Computed values

formula & symmetry & case & functional & remark & result & experiment \\
\hline
TiNbSi2As2 & P4mm & - & HSE06 & - & B$_0$ 157 GPa & - \\
TaNbBi2 & Pmm2 & +2% biaxial strain in the (010) plane & N12 & without LO-TO splitting & maximum zone-center phonon frequency (no LO-TO splitting) 215 cm^-1 & - \\
Nb$_2$O$_8$PbSr & C2/m, monoclinic & - & SevenNet-0 (machine-learned potential) & - & isotropic shear modulus μ (Hill approximation) 19.60 GPa; Young's modulus (Voigt–Reuss–Hill average) 51.06 GPa; Hill-averaged Poisson ratio 0.302; polycrystalline P-wave velocity 3.846 km/s; polycrystalline transverse sound velocity 2.047 km/s; elastic Debye temperature θ$_D$ 259.8 K & - \\
CdSe$_4$SnZn & I-4, tetragonal & under biaxial strain of -1% in the (001) plane & r2SCAN & - & theoretical energy band gap 1.34 eV & - \\
As$_4$Ga$_5$InNP & Pmm2, orthorhombic & - & r2SCAN & - & softest optical mode frequency at q = 0 (negative if unstable) 61.57 cm^-1 & - \\
VRu2Si & Fm-3m & at 2.5 GPa & HSE06 & not the ground state & average volume per atom 12.6 Å³ per atom & - \\
Sn2GeSi & P3m1 & - & GFN1-xTB (tight binding) & - & isotropic shear modulus μ (Hill approximation) 18.99 GPa; Young's modulus (Voigt–Reuss–Hill average) 51.19 GPa; C$_{11}$ 76.86 GPa; C$_{12}$ 44.02 GPa; C$_{13}$ 39.98 GPa; C$_{33}$ 105.7 GPa & - \\
MgS$_2$Se$_4$Zn$_5$ & Cm, monoclinic & uniaxial strain ∥ [001]: -1% & r2SCAN & - & softest optical mode frequency at q = 0 (negative if unstable) 49.74 cm^-1; one-third of the trace of the high-frequency dielectric tensor 5.651; direction-averaged n(0) 2.377 & - \\
Ir$_3$Mo$_2$PtW$_2$ & Cmm2, orthorhombic & - & optB88-vdW & - & formation energy from the elements -0.34 eV atom⁻¹ & - \\
Cd$_2$Hg$_2$Mg$_2$S$_5$Te & C2, monoclinic & uniaxial strain ∥ [010]: -3% & HSE06 & - & theoretical energy band gap 1.67 eV & - \\
Ca$_3$Cu$_2$O$_5$ & Immm, orthorhombic & - & LDA+SOC & - & theoretical energy band gap 0.00 eV & - \\
Hf2PdPt3Au2 & C222 & - & r2SCAN & - & mean density of states in a window of roughly ±0.4 eV centred on E$_F$ 0.275 states/eV per atom; Γ-point frequency of the computational cell's topmost phonon branch 177.8 cm^-1; mixing enthalpy with respect to I4/mmm HfPd$_2$Au and I4/mmm HfPt$_2$Au -8.550 meV/atom & - \\
Heusler GaRu$_2$V & - & - & r2SCAN+SOC & - & mean density of states in a window of roughly ±0.2 eV centred on E$_F$ 0.139 states/eV per atom & - \\
AgNbRu$_3$Ti & Amm2, orthorhombic & - & PBEsol & - & average volume per atom 14.8 Å³ per atom & - \\
ordered Mg$_{0.25}$Zn$_{0.75}$S & P3m1, trigonal & - & HSE06 & - & average volume per atom 20.6 Å³ per atom & - \\
Cs2BeO2 & I4/mmm & - & PBEsol & - & formation energy from the elements -1.74 eV atom⁻¹ & - \\
TiWZn$_4$ & P4/mmm, tetragonal & - & PBEsol & - & average volume per atom 14.2 Å³ per atom & - \\
SSe$_2$Y$_2$ & R-3m, rhombohedral & - & rVV10 & - & C$_{13}$ 15.49 GPa; C$_{33}$ 44.67 GPa; C$_{44}$ 8.73 GPa; Hill-averaged Poisson ratio 0.284 & - \\
V3MoW & Cmcm & - & PBEsol & - & average volume per atom 13.9 Å³ per atom & - \\
ordered AlAs$_{0.4}$Sb$_{0.6}$ & R3m, rhombohedral & - & HSE06 & - & formation energy from the elements -0.38 eV atom⁻¹ & - \\
GeO$_5$Sr$_3$ & P-43m, cubic & at p = 10 GPa & HSE06 & - & average volume per atom 15.2 Å³ per atom & - \\
P$_3$PdZr$_2$ & P-4m2, tetragonal & - & r2SCAN & - & theoretical density 6.097 g cm⁻³; average nearest-neighbor distance ⟨d$_{NN}$⟩ 2.620 Å; lattice parameter a 3.601 Å; c-axis lattice parameter 8.020 Å; average distance from the P site to the atoms in its nearest-neighbour shell 2.693 Å & - \\
Fe$_2$IrPb$_4$RuSr$_2$ & C222, orthorhombic & - & HSE06 & doubtful & average volume per atom 24.3 Å³ per atom & - \\
Cd$_2$RaSb$_2$ & P-3m1, trigonal & - & PET-MAD-S 1.6 (machine-learned potential) & - & softest optical mode frequency at q = 0 (negative if unstable) 42.84 cm^-1 & - \\
cubic spinel Ge$_3$N$_4$ & - & uniaxial strain ∥ [001]: -1% & HSE06 & - & softest optical mode frequency at q = 0 (negative if unstable) 152.9 cm^-1 & - \\
hexagonal BN & - & [1-100] axis strained by +1.5%, remaining dimensions unchanged & GW (G0W0@r2SCAN) & - & theoretical energy band gap 5.97 eV & unstrained BN (hexagonal, P63/mmc): band gap = 6.4 eV (approximate) \\
AlMoTi & P6$_3$/mmc, hexagonal & - & r2SCAN & - & theoretical density 6.075 g cm⁻³; average nearest-neighbor distance ⟨d$_{NN}$⟩ 2.619 Å; lattice parameter a 4.493 Å; c-axis lattice parameter 5.340 Å; average distance from the Mo site to its 14 nearest neighbors 2.882 Å & - \\
LiMoO$_4$Rb & I-4, tetragonal & - & AM05 & - & B$_0$ 20 GPa & - \\
ordered Na$_{0.5}$Li$_{0.5}$NbO$_2$ & P-3m1, trigonal & periodic 1/1 multilayer & LDA & doubtful: it includes the strain energy of another functional's geometry & formation energy from the elements -2.68 eV atom⁻¹ & - \\
Co$_3$NiRh$_2$Ti$_2$ & Fmmm, orthorhombic & uniaxial strain ∥ [001]: -1.2% & r2SCAN & without LO-TO splitting & maximum zone-center phonon frequency (no LO-TO splitting) 295 cm^-1 & - \\
Ag$_3$AuTa$_4$Zr$_4$ & I4mm, tetragonal & - & rVV10 & doubtful: it includes the strain energy of another functional's geometry & mixing enthalpy with respect to P4/nmm ZrTaAg and P4/nmm ZrTaAu -3.532 meV/atom & - \\
Sr2PdTeO6 & C2/m & - & r2SCAN & without LO-TO splitting & maximum zone-center phonon frequency (no LO-TO splitting) 725 cm^-1 & - \\